Simulation summary

formula, case, functional, shortest bond length from Pd to hydroxide [Å], longest bond length from Pd to hydroxide [Å], bond length from Pd to water [Å]
[Pd(OH)4(H2O)2] dissolved in water, "octahedral coordination, spin singlet", B3LYP-D4/C-PCM with no outer waters, 1.934, 1.994, 2.121